First-principles data

Compound	Space group	Functional	Computed band gap [eV]
Cs2RbAu3	P-3m1	hybrid DFT (HSE06)	0.90